First-principles data

Calculations on orthorhombic NaNp2F9 (Pnma) with r2SCAN yield a valence-band effective DOS at 300 K of 1e+21 cm⁻³, a spacing between the uppermost valence band and the next one of like spin of 0.00 eV and an energy spacing ΔE between the α- and β-spin valence-band tops of 2.59 eV.

Calculations on triclinic C13H15NO5 (P-1) with r2SCAN+rVV10 yield a convex hull distance ΔE_hull of 321 meV atom⁻¹, an atomisation energy per atom of 4.75 eV per atom and a D_calc of 1.55 g/cm³.

With r2SCAN, we obtain for hexagonal Y8Pt (P-62m) a resistivity × MFP, worst axis of 68.8 ×10⁻¹⁶ Ω m² and a transport spin polarization of 6 %.

Calculations on tetragonal NdOs2Si2 (I4/mmm) with r2SCAN yield a distance between the nearest osmium and silicon atoms of 2.39 Å and a distance between the nearest neodymium and osmium atoms of 3.24 Å.

Calculations on orthorhombic Nb3MoRu2 (Cmmm) with r2SCAN yield an E_f of -0.3 eV per atom.

With r2SCAN, we obtain for orthorhombic V5Cr (Cmmm) an optical reflectivity R at 450 nm of 52 %, an optical reflectivity R at 550 nm of 56 %, an optical reflectivity R at 633 nm of 55 % and an optical reflectivity R at 650 nm of 55 %.

Calculations on monoclinic Ca3Ir2C (C2/c) with r2SCAN yield a DOS at the Fermi level (SOC included) of 0.48 per eV per atom and a binding energy per atom relative to free atoms (SOC included) of 4.85 eV per atom.

With r2SCAN+rVV10, we obtain for TiP2S8 (P-4n2) an electron band mass of 3.10 mₑ.

Calculations on monoclinic Cs2LiVI6 (C2/m) with r2SCAN+U+rVV10 yield a density of states effective mass for electrons of 13 mₑ, an effective density of states in the conduction band at 300 K of 1.2e+21 cm⁻³, an energy distance to the next-lowest conduction band with the same spin orientation of 0.99 eV, an effective mass of a hole (m*_h) of 1.0 mₑ, an effective hole mass for density of states calculations of 0.98 mₑ and a valence-band effective DOS at 300 K of 2.4e+19 cm⁻³.

Calculations on trigonal Ti4Sn2CO (P-3m1) with r2SCAN (remark: metallic, and in good metals electrons carry most of the heat) yield a B/G of 1.88, a P-wave velocity V_P of 6.11 km/s, a v_t of 3.41 km/s, a Debye velocity of 3.79 km/s, a Debye temperature of 460 K and a minimal lattice thermal conductivity (k_min) of 1.2 W m⁻¹ K⁻¹.

Calculations on FeRh4Zn2Sn (P4/mmm) with r2SCAN yield a partial DOS of Fe 3d states at E_F per eV and Fe atom of 0.31, a partial DOS of Rh 4d states at E_F per eV and Rh atom of 0.19, a partial DOS of Zn 3d states at E_F per eV and Zn atom of 0.007, a partial DOS of Sn 5s states at E_F per eV and Sn atom of 0.025 and a partial DOS of Sn 5p states at E_F per eV and Sn atom of 0.11.

With r2SCAN, we obtain for trigonal Ba6Rh2Pt (P-31m) a net spin moment of 0.1 μ_B/atom.